Calculated properties

- HfO2 (polar orthorhombic, No. 29) doped with Sr and Mo on 6.25% and 6.25% of the cation sites respectively, stress-free, one Hf28Sr2Mo2O64 SQS, monodomain, 1 = long axis, 3 = polarization direction with fluorite as the nonpolar reference: HSE06 (remark: not checked against measurements; uncertain, as one strain is very soft) piezoelectric modulus d33 -4.1 pm/V, piezoelectric modulus d31 -19.1 pm/V, piezoelectric modulus d32 -2.3 pm/V, piezoelectric modulus d15 -12.1 pm/V, piezoelectric modulus d24 6.8 pm/V
- Pca2₁ ZrO2 with 3.12% V on cation sites and 1.56% N on anion sites, stress-free, one Zr31VO63N SQS, monodomain, 1 = long axis, 3 = polarization direction with fluorite as the nonpolar reference: PBEsol (remark: not checked against measurements; functionals disagree widely) piezoelectric modulus d33 -2.4 pm/V, d33,f of a substrate-clamped film along the c axis -4.71 pm/V
- wurtzite-type Zn0.67Mg0.33O substituted with sodium on 8.33% of the cation sites and compensating oxygen vacancies on 4.17% of the oxygen sites, cell and ions relaxed to zero stress, one Zn28Mg16Na4O46 SQS cell, single ferroelectric domain: HSE06 (remark: the same calculation in r2SCAN+rVV10 missed its lab check) piezoelectric modulus d33 14.4 pm/V, piezoelectric modulus d31 -6.1 pm/V, piezoelectric modulus d15 -10.4 pm/V, d33,f of a substrate-clamped film along the c axis 8.17 pm/V
- polar orthorhombic (Pca21) Hf0.25Zr0.75O2 with Sr on 6.25% of the cation sites and compensating vacancies on 3.12% of the O sites, stress-free, one quasi-random Zr23Hf7Sr2O62 cell, single domain, axis 1 the long one and 3 along the polarization as counted from fluorite: HSE06 (remark: not checked against measurements) piezoelectric modulus d33 -1.6 pm/V, piezoelectric modulus d31 -2.7 pm/V, piezoelectric modulus d32 -4.0 pm/V, piezoelectric modulus d15 -7.6 pm/V, piezoelectric modulus d24 5.1 pm/V, d33,f of a substrate-clamped film along the c axis -3.57 pm/V
- Hf0.5Zr0.5O2 (polar orthorhombic, No. 29) doped with La and W on 6.25% and 3.12% of the cation sites respectively, stress-free, one Zr15Hf14La2WO64 SQS, monodomain, 1 = long axis, 3 = polarization direction with fluorite as the nonpolar reference: PBEsol (remark: not checked against measurements) piezoelectric modulus d33 -2.7 pm/V, piezoelectric modulus d31 -4.3 pm/V, piezoelectric modulus d32 -2.0 pm/V, piezoelectric modulus d15 -3.5 pm/V, piezoelectric modulus d24 8.7 pm/V, d33,f of a substrate-clamped film along the c axis -4.66 pm/V
- Hf0.5Zr0.5O2 (polar orthorhombic, No. 29) doped with La and P on 3.12% and 3.12% of the cation sites respectively, stress-free, one Hf15Zr15LaPO64 SQS, monodomain, 1 = long axis, 3 = polarization direction with fluorite as the nonpolar reference: r²SCAN+rVV10 (remark: not checked against measurements) piezoelectric modulus d33 -2.0 pm/V, piezoelectric modulus d31 -3.3 pm/V, piezoelectric modulus d32 -2.0 pm/V, piezoelectric modulus d15 -1.9 pm/V, piezoelectric modulus d24 8.3 pm/V, d33,f of a substrate-clamped film along the c axis -3.83 pm/V
- wurtzite BeO with 25% Zn on the cation sublattice, cell and ions relaxed to zero stress, one Be36Zn12O48 SQS cell, single ferroelectric domain: HSE06 (remark: not checked against measurements) piezoelectric modulus d33 2.0 pm/V, piezoelectric modulus d31 -1.1 pm/V, piezoelectric modulus d15 -1.4 pm/V, d33,f of a substrate-clamped film along the c axis 1.39 pm/V